- Y3BiO6 (space group R-3): DFT (r2SCAN) ρ 6.11 g/cc, decomposition energy ΔEd (compound minus competing phases) 90 meV per atom, cohesive energy 6.31 eV/atom
- Nd1 Pd2 Si4 Th2 (space group C2/m): DFT (r2SCAN) ρ 8.17 g/cc, decomposition energy ΔEd (compound minus competing phases) 3 meV per atom, N(EF) 0.45 per eV per atom
- Ti4GaC3 MAX phase: DFT (r2SCAN) ρ 5.18 g/cc, decomposition energy ΔEd (compound minus competing phases) -3 meV per atom, cohesive energy 6.49 eV/atom, N(EF) 0.22 per eV per atom
- As1 P1 Sr2 Zn1 (space group Cmc2_1): r2SCAN+rVV10 ρ 4.44 g/cc, decomposition energy ΔEd (compound minus competing phases) 0 meV per atom, cohesive energy 3.57 eV/atom
- In1 Mg2 O6 Ta1 (space group R3): DFT (r2SCAN) ρ 6.53 g/cc, decomposition energy ΔEd (compound minus competing phases) 21 meV per atom, cohesive energy 5.85 eV/atom
- ZrPdAl (space group Amm2): DFT (r2SCAN) ρ 7.21 g/cc, decomposition energy ΔEd (compound minus competing phases) 64 meV per atom, cohesive energy 5.20 eV/atom, N(EF) 0.57 per eV per atom
- CsHf2(AsO4)3 (space group R-3c): r2SCAN+rVV10 ρ 5.21 g/cc, decomposition energy ΔEd (compound minus competing phases) -38 meV per atom, cohesive energy 5.54 eV/atom
- Ba2 Mo1 O6 Zn1 (space group Fm-3m): DFT (r2SCAN) ρ 6.62 g/cc, decomposition energy ΔEd (compound minus competing phases) -6 meV per atom, cohesive energy 5.41 eV/atom
- Mg1 Si1 (space group P2_1/m): DFT-PBEsol ρ 2.32 g/cc, decomposition energy ΔEd (compound minus competing phases) 53 meV per atom, N(EF) 0.27 per eV per atom
- chalcopyrite CaGeN2: DFT (r2SCAN) ρ 4.44 g/cc, decomposition energy ΔEd (compound minus competing phases) 6 meV per atom, cohesive energy 4.67 eV/atom
- Ba2 P3 Zn2 (space group C2/m): r2SCAN+rVV10 ρ 4.87 g/cc, decomposition energy ΔEd (compound minus competing phases) 29 meV per atom, cohesive energy 3.58 eV/atom
- Au1 In1 Nb6 (space group P4/mmm): DFT (r2SCAN) ρ 9.85 g/cc, decomposition energy ΔEd (compound minus competing phases) 27 meV per atom, cohesive energy 5.64 eV/atom, N(EF) 0.78 per eV per atom
- Al1 Cu2 La1 Ni2 (space group Cmmm): DFT (r2SCAN) ρ 7.34 g/cc, decomposition energy ΔEd (compound minus competing phases) 32 meV per atom, cohesive energy 4.44 eV/atom, N(EF) 0.58 per eV per atom
- rock-salt ScAs (space group Fm-3m): r2SCAN+rVV10 ρ 4.90 g/cc, cohesive energy 5.25 eV/atom, N(EF) 0.109 per eV per atom [experimental value: cohesive energy 945 kJ/mol (heats of formation)]
- O7 Sm2 V2 (space group Fd-3m): r2SCAN+U ρ 6.55 g/cc, decomposition energy ΔEd (compound minus competing phases) 81 meV per atom
- Bi4 Se7 Si1 (space group P-3m1): r2SCAN+rVV10 ρ 7.10 g/cc, decomposition energy ΔEd (compound minus competing phases) 112 meV per atom, cohesive energy 3.14 eV/atom